With HSE, we obtain for the (1 1 0) surface plane of L21 AlCu<sub>2</sub>Mn (t<sub>film</sub> = 8.3 Å) a magnetic moment of 1.08 μB/atom.